First-principles data

1. gaseous TaH2F2, name: difluorodihydridotantalum: PBE0-D3(BJ)//ωB97X-D3(BJ) (remark: not checked against measurements) first vertical ionization energy 8.40 eV, adiabatic IE 8.04 eV, vertical electron affinity 0.24 eV
2. amorphous InGaZnO4 generated with a cooling rate of 270 K/ps, In atom (with a share of the trapped electrons; neighbours O at 2.15, 2.20, 2.20, 2.21 and 2.56 Å; nearest metal In at 2.80 Å; 4.25 Å from the defect) at interstitial H (charge -1; as a hydroxyl; nearest metals Ga at 2.3 Å, Ga at 2.8 Å, In at 3.3 Å, In at 3.3 Å and In at 3.6 Å): HSE06 ΔSCF on r2SCAN geometries (remark: not checked against measurements; a learned potential made the glass; metals trap two of the electrons, and in HSE06 such forms are almost never as stable as charge +1; without the cell's charged background, about 0.2 eV higher per unit of positive charge) In 3d core-level shift (CLS) from the mean In binding energy in the pristine film -0.39 eV
3. maslovite (BiPtTe), r2SCAN structure: r2SCAN + Boltzmann transport with a constant relaxation time (remark: this method missed its lab check on Hall coefficients for a constant mean free path; without dispersion, so weakly bound layers or chains may lie too far apart; the mean Hall coefficient's sign depends on the scattering that is assumed) 295 K ordinary Hall coeff. (low field, − for electrons, + for holes) -2.42 ×10⁻¹⁰ m³/C
4. Sc:Hf0.5Zr0.5O2 in the antipolar Pbca phase, 6.25 cation% Sc, with compensating V_O on 1.56% of O sites, clamped to the polar phase's (001) plane at +3% biaxial strain, in its own lowest orientation, one quasi-random Hf15Zr15Sc2O63 cell: DFT-PBEsol (remark: not checked against measurements) total energy relative to the ferroelectric orthorhombic (Pca2_1) film -26.0 meV per formula unit
5. reaction Rh(CH2CHCH2)(CO)2(g) + 17/4 O2(g) → Rh(s) + 3 CO2(g) + 2 CO(g) + 5/2 H2O(g): optB88-vdW//rev-vdW-DF2 (remark: this method missed its lab check, putting depositions too far uphill) reaction energy (electronic) -16.84 eV, reaction free energy ΔG(T = 200 °C, p_i = 1 bar for each gas) -18.09 eV, reaction free energy ΔG(T = 300 °C, p_i = 1 bar for each gas) -18.36 eV, reaction free energy ΔG(T = 400 °C, p_i = 1 bar for each gas) -18.63 eV
6. gas-phase dissociative electron attachment e⁻ + Pd(hfac) → Pd⁻ + hfac, hfac: hexafluoroacetylacetonato: ωB97M-V//ωB97X-D3(BJ) (remark: not checked against measurements) 0 K thermochemical threshold energy 2.59 eV
7. monoclinic HfO2 (P21/c), interstitial N next to interstitial N, charge 0: DFT-r2SCAN Bader effective charge of an individual Hf atom at a distance of 2.6 Å from the defect center 2.65 e, Bader effective charge of an individual O atom at a distance of 2.7 Å from the defect center -1.26 e, O Bader charge (mean of 2 atoms, 2.8 Å from defect centre) -1.34 e, Bader effective charge of an individual O atom at a distance of 3.0 Å from the defect center -1.35 e, Bader effective charge of an individual Hf atom at a distance of 3.2 Å from the defect center 2.66 e, Bader effective charge of an individual O atom at a distance of 3.2 Å from the defect center -1.35 e
8. gaseous (benzene)(1,3-cyclohexadiene)ruthenium (Ru(C6H6)(chd)), C atom (bonded to H, 2 C and Ru; C-C 1.41 to 1.42 Å, C-Ru 2.24 Å; one of 6 alike), isolated molecule: RPBE ΔSCF on r2SCAN+rVV10 geometries (remark: its lab check passed, but lacked some of these elements) binding energy E_b of the carbon 1s level with respect to the vacuum level on a scale anchored to one measured peak 290.18 eV, C 1s core-level shift with respect to C bound to 4 H atoms in gaseous CH4 -0.66 eV
9. the gas-phase silylation WCl5 + SiH4 → W(SiH3)Cl4 + HCl: ωB97X-D3(BJ) 298 K reaction entropy at 1 bar 21.3 J/(mol K), ZPE contribution to the enthalpy of reaction -1.3 kJ/mol
10. non-crystalline In–Ga–Zn oxide with [In]:[Ga]:[Zn] = 2:1:1, O atom (bonded to 2 In and 2 Zn at 1.98 to 2.29 Å), defect-free, quenched sample 5: LAK on r2SCAN geometries (remark: such values missed their lab check; a learned potential made the glass) ¹⁷O quadrupolar coupling constant C_Q 0.82 MHz
11. ligand-exchange intermediate for Rh(CH2CHCH2)(CO)2(g) + Al(CH3)3(g) → Rh(CH3)(CO)2(g) + Al(CH2CHCH2)(CH3)2(g), singlet, with both the old and the new bonds: ωB97X-D3(BJ) entropy minus the summed entropies of the isolated reactants, all at 1 bar and 298 K -189.5 J/(mol K), length of the additional Rh-Al bond between the two reactants 2.70 Å, bond order (Mayer) of the additional Rh···Al bonding interaction between the reactants 0.22, net charge of the first reactant fragment from Hirshfeld population analysis 0.17 e
12. amorphous WO3 with 4.1 OH/nm² (model of the native oxide on W), reaction Ru(cymene)(chd) → C16H21Ru* + H* (by C-H scission; Ru(cymene)(chd) = (1,3-cyclohexadiene)(p-cymene)ruthenium), 1.46 nm² cell: optB88-vdW//r2SCAN+rVV10 (remark: r2SCAN+rVV10 missed its lab check on barriers; a lower path may exist; one patch of a glass that a learned potential made) transition-state energy relative to the separated reactants 0.16 eV
13. wurtzite-structure AlN with 33.3% of its cation sites occupied by Lu, (0001) film at +1% biaxial strain, one quasi-random Al32Lu16N48 cell: DFT (LDA) (remark: not checked against measurements) static dielectric constant perpendicular to c at fixed strain 9.76, static k value along c at fixed strain 13.35
14. C–H bond cleavage of C5H6* to C5H5* and H* over Al-terminated Al3Ti(110): r2SCAN+rVV10//rev-vdW-DF2 (remark: the same calculation in rev-vdW-DF2 missed its lab check) reaction barrier measured from the adsorbed reactant 0.71 eV, E_TS − E(gas-phase reactant) -0.14 eV
15. monoclinic P21/c Hf0.5Zr0.5O2 with 6.25% cation-site La doping and 1.56% of O sites vacant for charge compensation, stress-free, one quasi-random Hf15Zr15La2O63 cell: HSE06 on r2SCAN+rVV10 geometries (remark: not checked against measurements) energy of the highest filled state with respect to the polar Pca2_1 phase's, with the anions as the alignment reference -0.01 eV, conduction-band offset relative to the polar Pca21 phase (anion-aligned) 0.01 eV
16. diamond cubic elemental silicon, Sn-Si pair (Sn_Si–Si_i), charge +1, spin 1/2, about Cs symmetry, nucleus: Si with 4 Si at 2.35 to 2.36 Å, 4.5 Å from the atom with the most spin, mean of 2 alike: DFT-HSE06 (remark: this charge is never the stable one) Voronoi spin population of the atom 0.026 electrons, s contribution to the site's PAW-sphere spin magnetisation 0.007 electrons, PAW-sphere p spin population of the atom 0.008 electrons
17. gas-phase reaction InF3(OMe2) → InF3 + Me2O: a collision-limit estimate on PBE0-D3(BJ) (remark: not checked against measurements) log10(k∞,max/s⁻¹) at 200 °C 5.4, log10(k∞,max/s⁻¹) at 300 °C 7.4, log10(k∞,max/s⁻¹) at 400 °C 8.9
18. gaseous ZnCl(OiPr)⁻, doublet, anion of: chloro(isopropoxo)zinc: ωB97X-D3(BJ) Zn–Cl interatomic distance 2.305 Å, Zn–O interatomic distance 1.897 Å, ∠Cl–Zn–O 115 degrees
19. dipolar dissociation (DD) channel e⁻ + SnF3Cl → Cl⁻ + [SnF3]⁺ + e⁻ (gas phase): ωB97M-V//ωB97X-D3(BJ) (remark: not checked against measurements) 0 K thermochemical threshold energy 10.11 eV
20. gas-phase dissociative electron attachment e⁻ + Al(OMe)3 → Al(OMe)2⁻ + OCH3: ωB97M-V//ωB97X-D3(BJ) (remark: not checked against measurements) 0 K thermochemical threshold energy 3.34 eV
21. wolfram (#229), vacancy-mediated W self-diffusion jump, 2.74 Å jump with fractional vector 0.5, 0.5, 0.5: LAK + a wind-force scattering model (remark: the same calculation in r2SCAN missed its lab check; the calculated sign isn't robust; its sign is often wrong in transition metals) electron-wind coefficient K = Z*_wind ρ for current along the jump (negative for a push along the electron flow) 4 μΩ cm
22. zero-bias MIM junction of FE Hf0.5Zr0.5O2(001) (Pca2_1) with W(110) on both sides, 8 cation planes thick, ordered alloy, bcc W strained to fit the film, abrupt single-domain model, polarization counted from cubic fluorite, with 1/6 O removed for each outermost cation at its top interface: PBEsol on r2SCAN+rVV10 geometries (remark: not checked against measurements) ΔΦ_Bn (mean of top and bottom interfaces, up minus down polarization) -0.05 eV, energy difference between polarization states (up minus down) 0.09 J/m2
23. reaction Ni(acac)2* → Ni(CH3C(O)CHC(CH2)O)(acac)* + H* on Ni/Si-terminated NiSi(111) precovered with 2.6 Si per nm², 1.54 nm² cell, acac: acetylacetonate: harmonic transition-state theory on RPBE//rev-vdW-DF2 (remark: may be too fast, as any rise to the separated fragments isn't counted; the reactant is unbound in this method, so this means little) log10(k_f/s⁻¹) at 200 °C -0.9, log10(k_f/s⁻¹) at 300 °C 1.4, log10(k_f/s⁻¹) at 400 °C 3.1
24. loss of F⁻ from SiHFBrI on gas-phase electron attachment to leave neutral SiHBrI: CCSD(T)//ωB97X-D3(BJ) (remark: not checked against measurements) 0 K thermochemical threshold energy 3.09 eV
25. 2-atom Ru cluster on a single sheet of h-BN, unreacted with the surface: rev-vdW-DF2 (remark: the same calculation in r2SCAN+rVV10 missed its lab check) energy of the heaped or upright form less the flat-lying form 0.19 eV
26. surface reaction SiClCH2CHCH2(a) → CH2CHCH2(a) + SiCl(a) on Si-terminated MnP-structured RhSi(011) (axes b < a < c): harmonic transition-state theory on optB88-vdW//rev-vdW-DF2 (remark: the same calculation in rev-vdW-DF2 missed its lab check on barriers) log10(k_f/s⁻¹) at 200 °C 7.4, log10(k_f/s⁻¹) at 300 °C 8.6, log10(k_f/s⁻¹) at 400 °C 9.4, lg(k_rev/s⁻¹) at 300 °C, site-normalised, unit coverages 9.0
27. germanium–hydrogen bond cleavage by HF in aqueous media for germanium modeled as a Ge(GeH3)2F–H cluster, 3 further explicit waters, etchant at 1 mol/L, associative path: LC-ωPBE-D3(BJ)/SMD//B3LYP-D4 (remark: this method missed its lab check; in ωB97M-V/SMD it lies below a neighboring minimum, so is no barrier from that side) G(TS1) − ΣG(isolated reactants) at 25 °C (Ge–F bond formation and 2 H transfers) 42.5 kJ/mol
28. non-crystalline In–Ga–Zn oxide with [In]:[Ga]:[Zn] = 1:3:6, Zn atom (bonded to 4 O; 3.54 Å from the defect) at an O vacancy (charge 0; the missing O was bonded to 2 Ga and 1 Zn; nearest metals Ga at 1.3 Å, Ga at 1.3 Å, Zn at 3.0 Å, Zn at 3.0 Å and Zn at 3.5 Å): DFT-r2SCAN (remark: not checked against measurements; a learned potential made the glass; includes a lasting rearrangement of the glass; with the core hole its sign may differ) initial-state contribution to the Zn 1s binding energy shift from the average over Zn atoms in the defect-free film 0.06 eV, initial-state Zn 1s core-level shift (CLS) from the same atom's binding energy in the pristine structure -0.12 eV
29. gas-phase reaction Ag(C5Me5) → Ag + C5Me5: a collision-limit estimate on ωB97M(2)//PBE0-D3(BJ) (remark: not checked against measurements) log10(k∞,max/s⁻¹) at 200 °C 4.2, log10(k∞,max/s⁻¹) at 300 °C 6.4, log10(k∞,max/s⁻¹) at 400 °C 8.0
30. non-crystalline In–Ga–Zn oxide with [In]:[Ga]:[Zn] = 3:1:1, In atom (with a share of the trapped electrons; neighbours O at 2.13, 2.14, 2.18 and 2.22 Å; nearest metal In at 3.24 Å; 1.91 Å from the defect) at an O vacancy (charge 0; the missing O was bonded to 3 In; nearest metals In at 1.9 Å, In at 1.9 Å, In at 2.0 Å, Ga at 3.5 Å and In at 3.8 Å): LAK ΔSCF on r2SCAN geometries (remark: not checked against measurements; a learned potential made the glass) In 3d core-level shift (CLS) from the mean In binding energy in the pristine film 0.07 eV
31. non-crystalline In–Ga–Zn oxide with [In]:[Ga]:[Zn] = 3:1:2, Zn atom (bonded to 4 O at 1.90 to 2.02 Å), defect-free, quenched sample 3: LAK on r2SCAN geometries (remark: such values missed their lab check; a learned potential made the glass) ⁶⁷Zn C_Q 17.7 MHz
32. w-aluminium nitride, substitutional Si on the Al site, charge 0, spin 1/2, about Cs symmetry, nucleus: Al with 4 N at 1.87 to 1.90 Å, 3.13 Å from the atom with the most spin, mean of 2 alike: DFT-HSE06 (remark: this charge is never the stable one; the isotropic part lacks core polarization) ²⁷Al Fermi contact coupling A_iso 26.2 MHz, ²⁷Al dipolar hyperfine coupling b (A_∥ = a_iso + 2b) 1.54 MHz